First-principles data

CH$_3$OH* decomposition to CH$_3$O* and H* on the (211) face of rhodium carrying 1.7 acetylacetonate groups per square nanometer, 1.78 nm² cell, acac: acetylacetonate / harmonic transition-state theory on rev-vdW-DF2 (remark: this method missed its lab check on clean surfaces' barriers; the barrier may be too high, as the path starts above the reactants' lowest state) / log10 of the forward rate constant in s⁻¹ (200 °C): 6.5 / log10 of the forward rate constant in s⁻¹ (300 °C): 7.7 / log10 of the forward rate constant in s⁻¹ (400 °C): 8.6 / log10 of the backward rate constant in s⁻¹ (300 °C, per site at unit coverages): 4.2
ALD surface step MoO$_2$Cl$_2$* + B* → MoO$_2$Cl* + BCl* on Mo(110) with 23.2 nm⁻² of preadsorbed B, in-plane cell area 1.12 nm² / harmonic transition-state theory on rev-vdW-DF2 (remark: this method missed its lab check on clean surfaces' barriers; the barrier may be far too high, as the path may not begin at the reactant's lowest pose; may be too fast, as any rise to the separated fragments isn't counted) / log10 of the forward rate constant in s⁻¹ (200 °C, per site at unit coverages): 0.8 / log10 of the forward rate constant in s⁻¹ (300 °C, per site at unit coverages): 2.9 / log10 of the forward rate constant in s⁻¹ (400 °C, per site at unit coverages): 4.3